DFT results

FeNi4Al (100) surface (C2/m, #12), d_slab = 11.4 Å by HSE => magnetic moment 0.97 μB/atom
YMnAu4 (110) surface (P4/mmm, #123), d_slab = 10.0 Å by GGA-PBEsol => magnetic moment 0.66 μB/atom
Tl2RuCl2Br4 (110) surface (C2/m, #12), d_slab = 5.7 Å by HSE => magnetic moment 0.22 μB/atom
Rh4NiZn, thin (100)-oriented layer, thickness t ≈ 13 Å (ordered-cell indices), Co substitution at the outermost Ni sites by HSE => magnetic moment 0.93 μB/atom
UCoAl (P-62m) by r²SCAN (remark: doubtful) => magnetic moment 0.54 μB/atom
FeCo6Ga5 (Cmmm), (010) surface, 18.1 Å film by HSE (remark: doubtful: the cells may be in different spin or electronic states, so their differences needn't come from the stated change) => magnetic moment 0.90 μB/atom
Ti2CrCo (110) surface (Fm-3m, #225), d_slab = 8.4 Å by GGA-PBEsol => magnetic moment 0.37 μB/atom
LaFeSi2 (11-20) surface (R-3m, #166), d_slab = 3.9 Å by r²SCAN => magnetic moment 0.67 μB/atom
YMn2GeSi (100) surface (I4mm, #107), d_slab = 7.7 Å by HSE => magnetic moment 1.42 μB/atom
V2Pt3S3Se7 (Cm, #8) by HSE06+D3(BJ) => magnetic moment 0.13 μB/atom
Mn3PtS8 (R-3m, #166) by r²SCAN => magnetic moment 0.75 μB/atom
Cu3Au-type MnPt3 by r²SCAN => magnetic moment 1.15 μB/atom [observed: saturation moment per atom 1.03 μB (Cu3Au type, 77 K)]
LaCoBC (001) surface (P4/nmm, #129), d_slab = 7.7 Å by r²SCAN => magnetic moment 0.19 μB/atom
RuRhCrFeP4 (Pm, #6) by r2SCAN+SOC => magnetic moment 0.16 μB/atom
CoPtCu (100) surface (I4mm, #107), d_slab = 4.0 Å by r²SCAN => magnetic moment 0.79 μB/atom
Nb4SiBi2, (100) film, about 10 Å thick (on the ordered crystal's own axes), with V for the outermost Nb by HSE => magnetic moment 0.28 μB/atom